Simulation summary

Calculations on Sn3N4 [I-43d] with rev-vdW-DF2 (remark: without LO-TO splitting) yield a highest optical phonon frequency at Γ of 667 cm^-1. Calculations on Co2InGaO5 [P6_3/mmc] with PBE+U yield a maximum spin magnetic moment on a single atom of 2.710 Bohr magnetons. With r2SCAN, we obtain for ordered Hf0.6Zr0.4N [C2/m] (-2% uniaxial strain along [100]) a longest N bond length in the first coordination shell of 2.350 Å and an avg. transverse strain ε_T of 0.597 %. Calculations on HfSiS [P4/nmm] with PBE (remark: without LO-TO splitting) yield a highest optical phonon frequency at Γ of 350 cm^-1. Calculations on ScYAl2O6 [P-3m1] with LDA yield a volume of 10.7 Å^3/atom. Calculations on a 2D form of PdTe2 (-2% biaxial strain in its plane) with PBEsol yield an electron affinity of 3.83 eV. Calculations on a 2D form of PbO (-0.5% biaxial strain in its plane) with PBE yield a lowest q = 0 optical phonon frequency ν_opt (minus sign if imaginary) of 76.38 cm^-1. With PBEsol, we obtain for ordered NaTa0.5Nb0.5O3 [Pm] an effective mass of electrons of 0.45 m₀.